First-principles data

- trigonal Mg₂Al₂PbC₂ (#164): r²SCAN+rVV10 spin polarization of the current (negative for minority spin) 0.0 %, rms Fermi velocity 12.41 10⁵ m/s, min. plasma freq. over all directions 1.00 eV, bulk resistivity times mean free path, ρ_0λ 26.6 10⁻¹⁶ Ω m², (ρλ)_min (best transport axis) 18.7 10⁻¹⁶ Ω m², ρλ figure of merit along the least favorable axis 168.0 10⁻¹⁶ Ω m²
- tetragonal W₃P (#121): r2SCAN spin polarization of the current (negative for minority spin) 0.0 %, min. plasma freq. over all directions 2.67 eV, ω_p (maximum over directions) 3.19 eV, bulk resistivity times mean free path, ρ_0λ 18.3 10⁻¹⁶ Ω m², (ρλ)_min (best transport axis) 14.2 10⁻¹⁶ Ω m², ρλ figure of merit along the least favorable axis 21.5 10⁻¹⁶ Ω m²
- Li5Ir2 (P4/mbm): r²SCAN+rVV10 spin polarization of the current (negative for minority spin) 0.0 %, rms Fermi velocity 7.49 10⁵ m/s, min. plasma freq. over all directions 1.59 eV, bulk resistivity times mean free path, ρ_0λ 17.9 10⁻¹⁶ Ω m², (ρλ)_min (best transport axis) 7.2 10⁻¹⁶ Ω m², ρλ figure of merit along the least favorable axis 68.9 10⁻¹⁶ Ω m²
- hexagonal Nd₃ZrSb₅ (#193): r²SCAN+rVV10 spin polarization of the current (negative for minority spin) 0.0 %, rms Fermi velocity 5.21 10⁵ m/s, min. plasma freq. over all directions 2.03 eV, bulk resistivity times mean free path, ρ_0λ 29.1 10⁻¹⁶ Ω m², (ρλ)_min (best transport axis) 15.4 10⁻¹⁶ Ω m², ρλ figure of merit along the least favorable axis 52.7 10⁻¹⁶ Ω m²
- tetragonal Mo₃P (#121): r2SCAN spin polarization of the current (negative for minority spin) 0.0 %, min. plasma freq. over all directions 2.45 eV, ω_p (maximum over directions) 2.94 eV, bulk resistivity times mean free path, ρ_0λ 17.8 10⁻¹⁶ Ω m², (ρλ)_min (best transport axis) 14.1 10⁻¹⁶ Ω m², ρλ figure of merit along the least favorable axis 20.4 10⁻¹⁶ Ω m²
- Sc5Zr3In4N4 (P3m1): r2SCAN spin polarization of the current (negative for minority spin) 0.0 %, min. plasma freq. over all directions 0.50 eV, ω_p (maximum over directions) 4.53 eV, bulk resistivity times mean free path, ρ_0λ 19.8 10⁻¹⁶ Ω m², (ρλ)_min (best transport axis) 13.3 10⁻¹⁶ Ω m², ρλ figure of merit along the least favorable axis 938.4 10⁻¹⁶ Ω m²
- BiNb6S8 (P-3): r²SCAN+rVV10 spin polarization of the current (negative for minority spin) 0.0 %, rms Fermi velocity 3.44 10⁵ m/s, min. plasma freq. over all directions 1.45 eV, bulk resistivity times mean free path, ρ_0λ 35.5 10⁻¹⁶ Ω m², (ρλ)_min (best transport axis) 17.8 10⁻¹⁶ Ω m², ρλ figure of merit along the least favorable axis 70.7 10⁻¹⁶ Ω m²
- orthorhombic Sc₂HfSe₄ (#65): r²SCAN+rVV10 spin polarization of the current (negative for minority spin) 0.0 %
- LaCu4PO (P-3m1): r²SCAN+rVV10 spin polarization of the current (negative for minority spin) 0.0 %, rms Fermi velocity 4.24 10⁵ m/s, min. plasma freq. over all directions 0.77 eV, bulk resistivity times mean free path, ρ_0λ 23.6 10⁻¹⁶ Ω m², (ρλ)_min (best transport axis) 16.4 10⁻¹⁶ Ω m², ρλ figure of merit along the least favorable axis 190.0 10⁻¹⁶ Ω m²
- orthorhombic TiGa₂ (#65): r2SCAN spin polarization of the current (negative for minority spin) 0.0 %
- triclinic Ta₂Ru₃RhB₄ (#1): PBE spin polarization of the current (negative for minority spin) 0.0 %
- rhombohedral Y₂Re₂I (#166): r²SCAN+rVV10 spin polarization of the current (negative for minority spin) 0.0 %, rms Fermi velocity 4.03 10⁵ m/s, min. plasma freq. over all directions 0.72 eV, bulk resistivity times mean free path, ρ_0λ 41.4 10⁻¹⁶ Ω m², (ρλ)_min (best transport axis) 29.3 10⁻¹⁶ Ω m², ρλ figure of merit along the least favorable axis 238.7 10⁻¹⁶ Ω m²
- tetragonal Pd₄Zn₃I (#139): r²SCAN+rVV10 spin polarization of the current (negative for minority spin) 0.0 %, rms Fermi velocity 4.67 10⁵ m/s, min. plasma freq. over all directions 1.57 eV, bulk resistivity times mean free path, ρ_0λ 23.4 10⁻¹⁶ Ω m², (ρλ)_min (best transport axis) 16.9 10⁻¹⁶ Ω m², ρλ figure of merit along the least favorable axis 96.4 10⁻¹⁶ Ω m²
- tetragonal Ti₄Ag₇Ga₅ (#123): r²SCAN+rVV10 spin polarization of the current (negative for minority spin) 0.0 %, rms Fermi velocity 5.38 10⁵ m/s, min. plasma freq. over all directions 3.43 eV, bulk resistivity times mean free path, ρ_0λ 14.2 10⁻¹⁶ Ω m², (ρλ)_min (best transport axis) 11.7 10⁻¹⁶ Ω m², ρλ figure of merit along the least favorable axis 24.1 10⁻¹⁶ Ω m²
- orthorhombic Ba₂AcAu₃Si₃ (#38): r²SCAN+rVV10 spin polarization of the current (negative for minority spin) 0.0 %, rms Fermi velocity 4.37 10⁵ m/s, min. plasma freq. over all directions 2.36 eV, bulk resistivity times mean free path, ρ_0λ 24.3 10⁻¹⁶ Ω m², (ρλ)_min (best transport axis) 16.9 10⁻¹⁶ Ω m², ρλ figure of merit along the least favorable axis 33.7 10⁻¹⁶ Ω m²
- Zr₂SnC MAX phase: r2SCAN spin polarization of the current (negative for minority spin) 0.0 %
- Heusler Ru₂NbGa: r2SCAN spin polarization of the current (negative for minority spin) 0.0 %, min. plasma freq. over all directions 1.22 eV, ω_p (maximum over directions) 1.22 eV, bulk resistivity times mean free path, ρ_0λ 147.3 10⁻¹⁶ Ω m², (ρλ)_min (best transport axis) 147.3 10⁻¹⁶ Ω m², ρλ figure of merit along the least favorable axis 147.3 10⁻¹⁶ Ω m²
- tetragonal TaNbSe (#129): r2SCAN spin polarization of the current (negative for minority spin) 0.0 %, min. plasma freq. over all directions 2.41 eV, ω_p (maximum over directions) 3.39 eV, bulk resistivity times mean free path, ρ_0λ 21.0 10⁻¹⁶ Ω m², (ρλ)_min (best transport axis) 18.3 10⁻¹⁶ Ω m², ρλ figure of merit along the least favorable axis 29.9 10⁻¹⁶ Ω m²
- monoclinic Sc₂ReC₂ (#12): r²SCAN+rVV10 spin polarization of the current (negative for minority spin) 0.0 %, rms Fermi velocity 2.86 10⁵ m/s, min. plasma freq. over all directions 2.20 eV, bulk resistivity times mean free path, ρ_0λ 25.4 10⁻¹⁶ Ω m², (ρλ)_min (best transport axis) 22.4 10⁻¹⁶ Ω m², ρλ figure of merit along the least favorable axis 30.7 10⁻¹⁶ Ω m²
- monoclinic NaGe₆As₆ (#12): r2SCAN spin polarization of the current (negative for minority spin) 0.0 %, min. plasma freq. over all directions 1.71 eV, ω_p (maximum over directions) 3.30 eV, bulk resistivity times mean free path, ρ_0λ 37.0 10⁻¹⁶ Ω m², (ρλ)_min (best transport axis) 22.9 10⁻¹⁶ Ω m², ρλ figure of merit along the least favorable axis 67.1 10⁻¹⁶ Ω m²
- orthorhombic Lu₃Ni₃Pb₂ (#63): r²SCAN+rVV10 spin polarization of the current (negative for minority spin) 0.0 %, rms Fermi velocity 4.72 10⁵ m/s, bulk resistivity times mean free path, ρ_0λ 16.4 10⁻¹⁶ Ω m², (ρλ)_min (best transport axis) 10.5 10⁻¹⁶ Ω m², ω_p (maximum over directions) 5.39 eV
- orthorhombic Sr₂IrN₃ (#71): r2SCAN spin polarization of the current (negative for minority spin) 0.0 %, min. plasma freq. over all directions 1.05 eV, ħω_p,max (r2SCAN) 5.53 eV, bulk resistivity times mean free path, ρ_0λ 15.2 10⁻¹⁶ Ω m², (ρλ)_min (best transport axis) 6.8 10⁻¹⁶ Ω m², ρλ figure of merit along the least favorable axis 83.2 10⁻¹⁶ Ω m²
- tetragonal PdBi₂: r²SCAN+rVV10 spin polarization of the current (negative for minority spin) 0.0 %, rms Fermi velocity 9.76 10⁵ m/s, min. plasma freq. over all directions 5.67 eV, bulk resistivity times mean free path, ρ_0λ 12.2 10⁻¹⁶ Ω m², (ρλ)_min (best transport axis) 11.3 10⁻¹⁶ Ω m², ρλ figure of merit along the least favorable axis 14.3 10⁻¹⁶ Ω m²
- orthorhombic CsGa₂SnGe₃Te₂ (#38): r2SCAN spin polarization of the current (negative for minority spin) 0.0 %, min. plasma freq. over all directions 0.51 eV, ω_p (maximum over directions) 3.29 eV, bulk resistivity times mean free path, ρ_0λ 57.2 10⁻¹⁶ Ω m², (ρλ)_min (best transport axis) 26.6 10⁻¹⁶ Ω m², rms Fermi velocity 5.29 10⁵ m/s